Computed values

Task: estimate the r2SCAN+rVV10 result for amorphous 75.8SiO$_2$–24.2Y$_2$O$_3$ (mol%) (remark: a learned potential made the glass).
Answer: density 3.539 g/cm³, Young's modulus 78.3 GPa, mean coordination of the cations 4.94, mean bond length 1.968 Å and formation energy -3.31 eV/atom

Q: What does r2SCAN+rVV10 give for amorphous Sb$_{26}$Sn$_8$Se$_{66}$ (remark: a learned potential made the glass)?
A: The density is 5.111 g/cm³, the Young's modulus is 20.1 GPa, the mean bond length is 2.629 Å and the formation energy is -0.176 eV/atom.